{"formula": "reaction Ru(cymene)(chd)* → Ru(cyclo[CH2CHCHCHCHCH])(cymene)* + H* on Ru(0001) precovered with 5.7 CO per nm²", "case": "1.59 nm² cell, chd: 1,3-cyclohexadiene, cymene: p-cymene", "xc": "rev-vdW-DF2", "d_TS(C-H), breaking bond [Å]": 1.66, "TS imaginary mode frequency with a frozen slab (absolute value) [cm-1]": 622, "net Bader charge on the adsorbate in the activated complex [e]": 0.47, "zero-point energy correction to the forward activation energy [eV]": -0.14}
{"formula": "the reaction CH3CCHCCH3* → CH3CCHCCH2* + H* on Al-terminated NiAl(100)", "xc": "rev-vdW-DF2", "d_TS(C-H), breaking bond [Å]": 1.87, "TS imaginary mode frequency with a frozen slab (absolute value) [cm-1]": 640, "net Bader charge on the adsorbate in the activated complex [e]": -2.52, "zero-point energy correction to the forward activation energy [eV]": -0.17}
{"formula": "the reaction Ir(acac)(CO)2* → Ir(CH3C(O)CC(CH3)O)(CO)2* + H* on Ir(211) precovered with 5.5 H per nm²", "case": "1.82 nm² cell, acac: acetylacetonate", "xc": "rev-vdW-DF2", "remark": "the barrier may be far too high, as the path may not begin at the reactant's lowest pose", "d_TS(C-H), breaking bond [Å]": 1.56, "TS imaginary mode frequency with a frozen slab (absolute value) [cm-1]": 761, "net Bader charge on the adsorbate in the activated complex [e]": -0.14, "zero-point energy correction to the forward activation energy [eV]": -0.16}